Simulation summary

- Ag₂AlMgSe₄ (I-4, #82): r2SCAN+rVV10 avg. Bader vol. (Ag) 22.9 Å^3, avg. Bader vol. (Mg) 6.8 Å^3, avg. Bader vol. (Al) 6.2 Å^3, avg. Bader vol. (Se) 35.6 Å^3